Al4PAs2Sb (Pm)
functional: PBE
formation enthalpy: -0.41 eV atom⁻¹

Mo2Se3Te (P3m1)
functional: r2SCAN+rVV10
remark: doubtful: it includes the strain energy of another functional's geometry
formation enthalpy: -0.61 eV atom⁻¹

ordered W$_{0.5}$Mo$_{0.5}$ (Imma, #74), started as C2/m
functional: LDA
remark: doubtful: it includes the strain energy of another functional's geometry
formation enthalpy: 0.00 eV atom⁻¹

FePdB$_2$ (I-4m2, #119)
functional: PBE
formation enthalpy: -0.15 eV atom⁻¹

Ga$_4$Ge$_3$ (C2/m, #12)
functional: LAK
remark: doubtful: it includes the strain energy of another functional's geometry
formation enthalpy: 0.31 eV atom⁻¹

Ti3Ni3Ga2B (Amm2)
functional: r2SCAN
remark: doubtful: it includes the strain energy of another functional's geometry
formation enthalpy: -0.36 eV atom⁻¹

CSi$_3$ (R3, #146)
functional: PBE
formation enthalpy: 0.22 eV atom⁻¹

LiZrNbAu (Pmm2, #25)
functional: SevenNet-l3i5 (machine-learned potential)
formation enthalpy: 0.00 eV atom⁻¹

ScCu$_3$Al$_2$O$_6$ (C2/m, #12)
functional: PBE
remark: doubtful: it includes the strain energy of another functional's geometry
formation enthalpy: -2.11 eV atom⁻¹

NaTi3Se6 (P-3m1)
functional: r2SCAN+rVV10
remark: doubtful: it includes the strain energy of another functional's geometry
formation enthalpy: -1.33 eV atom⁻¹

PbZn$_2$SSe$_2$ (P-3m1, #164)
functional: revPBE
formation enthalpy: -0.38 eV atom⁻¹

PbTaGe2 (Pmm2)
functional: r2SCAN
remark: doubtful: it includes the strain energy of another functional's geometry
formation enthalpy: 0.66 eV atom⁻¹

VAlN (P4/nmm, #129)
functional: optB86b-vdW
remark: doubtful: it includes the strain energy of another functional's geometry
formation enthalpy: -0.74 eV atom⁻¹

WMoTe4 (Pmn21)
functional: PBE+D3(BJ)
formation enthalpy: -0.17 eV atom⁻¹

Ga$_2$AlBSb$_4$ (R3m, #160)
functional: PET-OMat-S (machine-learned potential)
formation enthalpy: 0.11 eV atom⁻¹

PtRuGeSi (Pmn21)
functional: PBE
formation enthalpy: -0.51 eV atom⁻¹